## Mg2Hf2Ti (110) surface [I4/mmm], thickness t = 6.4 Å
r2SCAN+SOC results
N(E) within ~0.2 eV of EF: 1.198 states/eV per atom

## Ca3Pd2Sn3 (010) surface [C2/m], thickness t = 6.9 Å
HSE12s results
N(E) within ~0.2 eV of EF: 0.457 states/eV per atom

## Hf3ZrCo2 [Pmc21], (110) surface, 7.6 Å film
DFT-PBEsol results
N(E) within ~0.2 eV of EF: 0.874 states/eV per atom

## Mg2RhNiSb2 (010) surface [Ibam], thickness t = 6.2 Å
HISS results
N(E) within ~0.2 eV of EF: 0.514 states/eV per atom